ordered TiTa0.5Nb0.5SiGe (space group Pmm2, #25) (+2% equibiaxial strain in (010)) was studied in DFT-PBE, where its d_max from Ti to its first coordination shell equals 3.073 Å and its lattice strain Δd/d_0 of the (010) planes equals -1.561 %.